First-principles data

| compound | space group | case | functional | remark | result |
|---|---|---|---|---|---|
| AlZn2Pt5(1 0 0) surface | Pbam | 13.5 Å film | HISS | doubtful: it includes the strain energy of another functional's geometry | surface energy 2.0 J/m² |
| TaPO5 | P4/nmm | neutral P monovacancy, 28-atom cell | GW (G₀W₀@r2SCAN) | - | theoretical widest gap near the Fermi level 2.269 eV; theoretical gap between filled and empty levels 0.810 eV |
| 6H-perovskite Ru2LaBa3O9 | - | Rh replacing Ru, 1 in 4 | r2SCAN+D3(BJ) | doubtful: the cells may be in different spin or electronic states, so their differences needn't come from the stated change | net spin moment of the cell 7 μB; largest spin moment on one atom 1.532 μB |
| Nb5Cu4Si4 | I4/m | - | HSE | - | density of states within about 0.4 eV of the Fermi level 0.246 states/eV per atom |
| Sr2MgPoO6 | C2/m | Bi substituting for Po, 1 in 4 | r²SCAN | - | net spin moment of the cell 0.933 μB; largest spin moment on one atom 0.105 μB |
| Al7N2As5 | Cm | Si replacing As (site 3 of 3), 1 in 10 | SCAN+rVV10 | doubtful | net spin moment of the cell 0.251 μB; largest spin moment on one atom 0.037 μB |
| GeAs2Te4 | R-3m | Lu replacing Te (3-fold site), 1 in 16 | HSE | - | theoretical widest gap near the Fermi level 0.290 eV; theoretical gap between filled and empty levels 0.000 eV |
| NiMg2Br6 | C2/m | two-dimensional crystal, 1 layer | LDA (VWN) | - | largest spin moment on one atom 1.359 μB |
| Bi4Y5Te(1 1 0) surface | I4/m | 13.9 Å film | LDA | - | density of states within about 0.2 eV of the Fermi level 0.264 states/eV per atom |
| FeRuTaSc | F-43m | - | r²SCAN | - | volume 15 Å³ per atom |
| ZnAl2O4 spinel | Fd-3m | Ag substituting for Al, 6.25% Ag | DSH | - | theoretical gap between filled and empty levels 4.625 eV; net spin moment of the cell 2 μB; largest spin moment on one atom 0.877 μB |
| Ta3Mo | - | (001) film, about 11 Å thick ({332} on the underlying cubic axes) | GGA-PBEsol | - | lattice constant a 4.583 Å; lattice constant b 5.377 Å; mean distance to the nearest neighbour 2.669 Å; height between the outermost atoms 9.810 Å |
| ordered GaP0.125As0.75Sb0.125 | Pm | Se replacing As (site 6 of 6), 1 in 12 | r²SCAN | - | lattice constant a 7.015 Å; lattice constant b 4.064 Å; lattice constant c 13.36 Å; mean distance from the doped site to its 4 nearest neighbours 2.587 Å; change in volume per atom 1.353 % |
| Cu4Mg2Ca(1 0 0) surface | I4/mmm | 6.6 Å film | r²SCAN | - | surface energy 1.2 J/m² |
| HgGeF6 | R-3 | neutral antisite Ge on the Hg sublattice, 32-atom cell | r²SCAN | - | mean outward shift of the defect site's first shell of neighbours -0.062 Å; largest shift of a host atom 0.087 Å |
| Pt2YCa(1 1 0) surface | P4/mmm | 12.2 Å film | r²SCAN | doubtful | density of states within about 0.2 eV of the Fermi level 0.515 states/eV per atom |